Q: What does PBEsol give for GdZnAlGe2 [P3m1]?
A: The atomic volume is 20 A^3/atom.